First-principles data

At the r2SCAN ΔSCF on r2SCAN+rVV10 geometries level, an N atom (in C6H20HfLaN3O2; bonded to 2 C, Hf and La) of the adsorbed product of the step La-O-H* + Hf(NMe2)4 → La-O-Hf(NMe2)3* + HNMe2 (earlier: LaCp3 binds at O-H and loses Cp as CpH, then H2O replaces the grafted group's Cp with OH, releasing CpH (twice)) on α-cristobalite SiO2(101) with 4.9 single silanols per nm² (coverage 0.61 per nm²) (remark: not checked against measurements; the product may have lower forms) shows a core-level N 1s binding-energy shift (relative to N bonded to 2 C and Hf in gaseous Hf(NMe2)4) of 0.87 eV, an initial-state part of the N 1s shift (relative to N bonded to 2 C and Hf in gaseous Hf(NMe2)4) of 1.39 eV and a final-state (screening) part of the N 1s shift (relative to N bonded to 2 C and Hf in gaseous Hf(NMe2)4) of -0.52 eV.

According to r2SCAN ΔSCF on r2SCAN+rVV10 geometries, a surface N atom (bonded to 2 H and Ga; accepting 2 H bonds from N, donating 2 H bonds to N; level with the surface's top heavy atom; one of 9 alike) of GaN(0001) with NH₂ (θ = 3/4) and NH₃ (θ = 1/4) coadsorbed on separate top-layer Ga atoms (remark: its lab check passed, but had no case like this; the slab has an unscreened polarization field; the slab's own field lowers the top's lines by roughly 0.2 eV against the substrate's) has a core-level N 1s binding-energy shift (relative to the substrate's own line) of 0.92 eV and an initial-state part of the N 1s shift (relative to the substrate's own line) of -0.39 eV.

At the HSE06 ΔSCF level, an N atom (bonded to 1 H at 1.01 Å and 2 Si at 1.69 to 1.71 Å; 1.0 Å into the amorphous Si3N4 from the interface) in a stack of SiO₂-on-Si₃N₄ structure (model no. 2) (remark: atoms' shifts narrowly missed their lab check; one small model of the interface) shows a core-level N 1s binding-energy shift (relative to the mean line inside the amorphous Si3N4) of 0.60 eV.

According to PBEsol ΔSCF on r2SCAN+rVV10 geometries, an N atom (in C6H18HfN3; bonded to 2 C and Hf, and to Mo of the surface; one of 2 alike) of the adsorbed product of the step Hf(NMe2)4 → Hf(NMe2)3* + NMe2* on clean Mo(110) (0.89 nm⁻² coverage) (remark: not checked against measurements; the product may have lower forms) has a core-level N 1s binding-energy shift (relative to N bonded to 2 C and Hf in gaseous Hf(NMe2)4, after adding the adsorbate-free surface's work function) of 0.43 eV.

According to r2SCAN ΔSCF, interstitial N next to interstitial N in monoclinic HfO2 in P21/c (charge +2, on the O site with 3 Hf at 2.04 to 2.14 Å, atom: N with 1 N at 1.22 Å, 1 O at 1.36 Å and 3 Hf at 2.30 to 2.95 Å, part of the defect) (remark: such values missed their lab check) has a core-level N 1s binding-energy shift (relative to N on O's site at charge -1) of 7.63 eV, an initial-state part of the N 1s shift (relative to N on O's site at charge -1) of 7.15 eV and a final-state (screening) part of the N 1s shift (relative to N on O's site at charge -1) of 0.48 eV.

According to r2SCAN ΔSCF on r2SCAN+rVV10 geometries, a surface N atom (bonded to 3 H and Al; donating 3 H bonds to N; level with the surface's top heavy atom; one of 3 alike) of AlN(0001), with NH2 on three in four of the top Al atoms and NH3 on the rest (remark: its lab check passed, but had no case like this; the slab has an unscreened polarization field; the slab's own field lowers the top's lines by roughly 0.55 eV against the substrate's) has a core-level N 1s binding-energy shift (relative to the substrate's own line) of 2.69 eV and an initial-state part of the N 1s shift (relative to the substrate's own line) of 1.48 eV.

According to PBEsol ΔSCF on r2SCAN+rVV10 geometries, an N atom (in C3H2CoNO4; bonded to H, O and Co, and to Ru of the surface) of reacted Co(CO)3(NO) (turned into C3HCoNO4 (with H from the slab, on H and Ru)) on Ru(0001), with a full layer of H in fcc hollows (coverage 0.99 per nm²) (remark: not checked against measurements; other products may be lower) has a core-level N 1s binding-energy shift (relative to N bonded to O and Co in gaseous Co(CO)3(NO), after adding the adsorbate-free surface's work function) of -4.05 eV.

At the PBEsol ΔSCF on r2SCAN+rVV10 geometries level, an N atom (bonded to 3 Si, and to Si of the surface) of intact adsorbed trisilylamine on clean (010)-oriented NiSi surface (Pnma convention, b shorter than a and c) (0.89 nm⁻² coverage) (remark: not checked against measurements; the thin slab distorts; the surface is metastable, as it has a lower form; partly dissociated, with a bond stretched by over 18%; at best metastable, as a reacted form is lower) shows a core-level N 1s binding-energy shift (relative to N bonded to 3 Si in gaseous SiH3(NSi2H6), after adding the adsorbate-free surface's work function) of -0.55 eV.